Boltzmann equation in r2SCAN+D4, with Se's mass set to 127.6 gives SiSeS (P21/c, no. 14) (temperature: 300, mass of: Se, mass: 127.6) an average lattice thermal conductivity at 300 K (BTE, r2SCAN) with the atomic mass of one element changed of 2.87 W m⁻¹ K⁻¹, a lattice thermal conductivity along the most conductive direction at 300 K (BTE, r2SCAN, atomic mass of one element changed) of 5.63 W m⁻¹ K⁻¹, a r2SCAN BTE phonon thermal conductivity κph in the direction of poorest heat conduction at 300 K, with one element assigned a different mass of 0.70 W m⁻¹ K⁻¹, a lattice thermal conductivity anisotropy κ_max/κ_min at 300 K with one element's mass changed (BTE, r2SCAN) of 8.08, an isotopically pure average lattice thermal conductivity at 300 K (r2SCAN, BTE, one element's mass changed) of 2.97 W m⁻¹ K⁻¹ and a mean relative phonon linewidth at 300 K (BTE, r2SCAN, one element's mass changed) of 0.88 %.

Boltzmann equation in r2SCAN+rVV10, with Hg's mass set to 65.4 gives HgZn3Se4 (Pmn21, no. 31) (temperature: 300, mass of: Hg, mass: 65.4) an average lattice thermal conductivity at 300 K (BTE, r2SCAN) with the atomic mass of one element changed of 4.60 W m⁻¹ K⁻¹, a lattice thermal conductivity along the most conductive direction at 300 K (BTE, r2SCAN, atomic mass of one element changed) of 4.81 W m⁻¹ K⁻¹, a r2SCAN BTE phonon thermal conductivity κph in the direction of poorest heat conduction at 300 K, with one element assigned a different mass of 4.42 W m⁻¹ K⁻¹, a lattice thermal conductivity anisotropy κ_max/κ_min at 300 K with one element's mass changed (BTE, r2SCAN) of 1.09, an isotopically pure average lattice thermal conductivity at 300 K (r2SCAN, BTE, one element's mass changed) of 4.67 W m⁻¹ K⁻¹ and a mean relative phonon linewidth at 300 K (BTE, r2SCAN, one element's mass changed) of 1.99 %.

Boltzmann equation in r2SCAN+rVV10, with Cu's mass set to 6.9 predicts that Cu2CdSnSeS3 (Cm, no. 8) (temperature: 300, mass of: Cu, mass: 6.9) has an average lattice thermal conductivity at 300 K (BTE, r2SCAN) with the atomic mass of one element changed of 6.40 W m⁻¹ K⁻¹, a lattice thermal conductivity along the most conductive direction at 300 K (BTE, r2SCAN, atomic mass of one element changed) of 7.93 W m⁻¹ K⁻¹, a r2SCAN BTE phonon thermal conductivity κph in the direction of poorest heat conduction at 300 K, with one element assigned a different mass of 5.08 W m⁻¹ K⁻¹, a lattice thermal conductivity anisotropy κ_max/κ_min at 300 K with one element's mass changed (BTE, r2SCAN) of 1.56, an isotopically pure average lattice thermal conductivity at 300 K (r2SCAN, BTE, one element's mass changed) of 6.55 W m⁻¹ K⁻¹ and a mean relative phonon linewidth at 300 K (BTE, r2SCAN, one element's mass changed) of 3.00 %.

Boltzmann equation in r2SCAN+rVV10, with As's mass set to 121.8 gives chalcopyrite BeSiAs2 (I-42d) (temperature: 300, mass of: As, mass: 121.8) an average lattice thermal conductivity at 300 K (BTE, r2SCAN) with the atomic mass of one element changed of 117.50 W m⁻¹ K⁻¹, a lattice thermal conductivity along the most conductive direction at 300 K (BTE, r2SCAN, atomic mass of one element changed) of 118.01 W m⁻¹ K⁻¹, a r2SCAN BTE phonon thermal conductivity κph in the direction of poorest heat conduction at 300 K, with one element assigned a different mass of 117.24 W m⁻¹ K⁻¹, a lattice thermal conductivity anisotropy κ_max/κ_min at 300 K with one element's mass changed (BTE, r2SCAN) of 1.01, an isotopically pure average lattice thermal conductivity at 300 K (r2SCAN, BTE, one element's mass changed) of 118.21 W m⁻¹ K⁻¹ and a mean relative phonon linewidth at 300 K (BTE, r2SCAN, one element's mass changed) of 0.14 %.

Boltzmann equation in r2SCAN, with Ga's mass set to 300 predicts that orthorhombic Sr2ScGaO5 (temperature: 300, mass of: Ga, mass: 300.0) has an average lattice thermal conductivity at 300 K (BTE, r2SCAN) with the atomic mass of one element changed of 2.87 W m⁻¹ K⁻¹, a lattice thermal conductivity along the most conductive direction at 300 K (BTE, r2SCAN, atomic mass of one element changed) of 2.97 W m⁻¹ K⁻¹, a r2SCAN BTE phonon thermal conductivity κph in the direction of poorest heat conduction at 300 K, with one element assigned a different mass of 2.69 W m⁻¹ K⁻¹, a lattice thermal conductivity anisotropy κ_max/κ_min at 300 K with one element's mass changed (BTE, r2SCAN) of 1.11, an isotopically pure average lattice thermal conductivity at 300 K (r2SCAN, BTE, one element's mass changed) of 2.88 W m⁻¹ K⁻¹ and a mean relative phonon linewidth at 300 K (BTE, r2SCAN, one element's mass changed) of 3.36 %.

Boltzmann equation in r2SCAN+rVV10, with Hf's mass set to 91.2 predicts that HfSnO3 (R-3, no. 148) (temperature: 300, mass of: Hf, mass: 91.2) has an average lattice thermal conductivity at 300 K (BTE, r2SCAN) with the atomic mass of one element changed of 14.20 W m⁻¹ K⁻¹, an isotopically pure average lattice thermal conductivity at 300 K (r2SCAN, BTE, one element's mass changed) of 14.42 W m⁻¹ K⁻¹, a mean relative phonon linewidth at 300 K (BTE, r2SCAN, one element's mass changed) of 1.79 %, a relative coherence contribution to the lattice thermal conductivity at 300 K (BTE, r2SCAN, one element's mass changed) of 1.30 %, a Γ_4ph/Γ_total of heat-carrying phonons at 300 K (r2SCAN, BTE, mass of one element changed) of 4.5 % and a phonon MFP at 50% κL accumulation at 300 K from the r2SCAN BTE with the atomic mass of one element modified of 142.6 nm.

Boltzmann equation in r2SCAN, with In's mass set to 69.7 predicts that InAlN2 (P3m1, no. 156) (temperature: 300, mass of: In, mass: 69.7) has an average lattice thermal conductivity at 300 K (BTE, r2SCAN) with the atomic mass of one element changed of 94.14 W m⁻¹ K⁻¹, a lattice thermal conductivity along the most conductive direction at 300 K (BTE, r2SCAN, atomic mass of one element changed) of 103.87 W m⁻¹ K⁻¹, a r2SCAN BTE phonon thermal conductivity κph in the direction of poorest heat conduction at 300 K, with one element assigned a different mass of 74.68 W m⁻¹ K⁻¹, a lattice thermal conductivity anisotropy κ_max/κ_min at 300 K with one element's mass changed (BTE, r2SCAN) of 1.39, an isotopically pure average lattice thermal conductivity at 300 K (r2SCAN, BTE, one element's mass changed) of 94.63 W m⁻¹ K⁻¹ and a mean relative phonon linewidth at 300 K (BTE, r2SCAN, one element's mass changed) of 0.40 %.

Boltzmann equation in r2SCAN+rVV10, with Cd's mass set to 24.3 predicts that Cd2ZnTe3 (Cc, no. 9) (temperature: 300, mass of: Cd, mass: 24.3) has an average lattice thermal conductivity at 300 K (BTE, r2SCAN) with the atomic mass of one element changed of 7.20 W m⁻¹ K⁻¹, a lattice thermal conductivity along the most conductive direction at 300 K (BTE, r2SCAN, atomic mass of one element changed) of 7.46 W m⁻¹ K⁻¹, a r2SCAN BTE phonon thermal conductivity κph in the direction of poorest heat conduction at 300 K, with one element assigned a different mass of 7.06 W m⁻¹ K⁻¹, a lattice thermal conductivity anisotropy κ_max/κ_min at 300 K with one element's mass changed (BTE, r2SCAN) of 1.06, an isotopically pure average lattice thermal conductivity at 300 K (r2SCAN, BTE, one element's mass changed) of 7.33 W m⁻¹ K⁻¹ and a mean relative phonon linewidth at 300 K (BTE, r2SCAN, one element's mass changed) of 1.40 %.

Boltzmann equation in r2SCAN, with Te's mass set to 32.1 predicts that Cu2In2TeS3 (C2) (temperature: 300, mass of: Te, mass: 32.1) has an average lattice thermal conductivity at 300 K (BTE, r2SCAN) with the atomic mass of one element changed of 6.99 W m⁻¹ K⁻¹, a lattice thermal conductivity along the most conductive direction at 300 K (BTE, r2SCAN, atomic mass of one element changed) of 7.33 W m⁻¹ K⁻¹, a r2SCAN BTE phonon thermal conductivity κph in the direction of poorest heat conduction at 300 K, with one element assigned a different mass of 6.60 W m⁻¹ K⁻¹, a lattice thermal conductivity anisotropy κ_max/κ_min at 300 K with one element's mass changed (BTE, r2SCAN) of 1.11, an isotopically pure average lattice thermal conductivity at 300 K (r2SCAN, BTE, one element's mass changed) of 7.02 W m⁻¹ K⁻¹ and a mean relative phonon linewidth at 300 K (BTE, r2SCAN, one element's mass changed) of 2.02 %.

Boltzmann equation in r2SCAN, with Cd's mass set to 65.4 gives Cu6CdFe2Sn3S12 (I-4, no. 82) (temperature: 300, mass of: Cd, mass: 65.4) (remark: without scattering by spins) an average lattice thermal conductivity at 300 K (BTE, r2SCAN) with the atomic mass of one element changed of 6.08 W m⁻¹ K⁻¹, a lattice thermal conductivity along the most conductive direction at 300 K (BTE, r2SCAN, atomic mass of one element changed) of 6.43 W m⁻¹ K⁻¹, a r2SCAN BTE phonon thermal conductivity κph in the direction of poorest heat conduction at 300 K, with one element assigned a different mass of 5.36 W m⁻¹ K⁻¹, a lattice thermal conductivity anisotropy κ_max/κ_min at 300 K with one element's mass changed (BTE, r2SCAN) of 1.20, an isotopically pure average lattice thermal conductivity at 300 K (r2SCAN, BTE, one element's mass changed) of 6.12 W m⁻¹ K⁻¹ and a lattice thermal conductivity along the a axis at 300 K from the Boltzmann transport equation in r2SCAN with the atomic mass of one element changed of 6.43 W m⁻¹ K⁻¹.

Boltzmann equation in r2SCAN+rVV10, with Te's mass set to 32.1 predicts that Cu2TeS (P-4m2) (temperature: 300, mass of: Te, mass: 32.1) (remark: without scattering by electrons; metallic, and in good metals electrons carry most of the heat; the lattice part leaves out scattering by electrons, so may be too high) has an average lattice thermal conductivity at 300 K (BTE, r2SCAN) with the atomic mass of one element changed of 6.83 W m⁻¹ K⁻¹, a lattice thermal conductivity along the most conductive direction at 300 K (BTE, r2SCAN, atomic mass of one element changed) of 7.91 W m⁻¹ K⁻¹, a r2SCAN BTE phonon thermal conductivity κph in the direction of poorest heat conduction at 300 K, with one element assigned a different mass of 6.29 W m⁻¹ K⁻¹, a lattice thermal conductivity anisotropy κ_max/κ_min at 300 K with one element's mass changed (BTE, r2SCAN) of 1.26, an isotopically pure average lattice thermal conductivity at 300 K (r2SCAN, BTE, one element's mass changed) of 6.91 W m⁻¹ K⁻¹ and a lattice thermal conductivity along the a axis at 300 K from the Boltzmann transport equation in r2SCAN with the atomic mass of one element changed of 6.29 W m⁻¹ K⁻¹.

Boltzmann equation in r2SCAN, with Ba's mass set to 40 predicts that BaSiTeO6 (P312, no. 149) (temperature: 300, mass of: Ba, mass: 40.0) has an average lattice thermal conductivity at 300 K (BTE, r2SCAN) with the atomic mass of one element changed of 11.08 W m⁻¹ K⁻¹, a lattice thermal conductivity along the most conductive direction at 300 K (BTE, r2SCAN, atomic mass of one element changed) of 13.94 W m⁻¹ K⁻¹, a r2SCAN BTE phonon thermal conductivity κph in the direction of poorest heat conduction at 300 K, with one element assigned a different mass of 5.37 W m⁻¹ K⁻¹, a lattice thermal conductivity anisotropy κ_max/κ_min at 300 K with one element's mass changed (BTE, r2SCAN) of 2.59, an isotopically pure average lattice thermal conductivity at 300 K (r2SCAN, BTE, one element's mass changed) of 11.22 W m⁻¹ K⁻¹ and a mean relative phonon linewidth at 300 K (BTE, r2SCAN, one element's mass changed) of 1.10 %.